Computed values

harmonic transition-state theory on r2SCAN+rVV10//rev-vdW-DF2 run on loss of one I atom from adsorbed MoO₂I₂ to the surface, forming MoO₂I* and I*, on Si-terminated Mo₃Si(110) (remark: the same calculation in rev-vdW-DF2 missed its lab check on barriers; it probably has a faster way to split) finished: log10 of the forward rate constant in s⁻¹ (200 °C) = 6.6, log10 of the forward rate constant in s⁻¹ (300 °C) = 7.8, log10 of the forward rate constant in s⁻¹ (400 °C) = 8.6, log10 of the backward rate constant in s⁻¹ (300 °C, per site at unit coverages) = 8.3, log10 of the reaction probability per collision from the gas (300 °C) = 0.0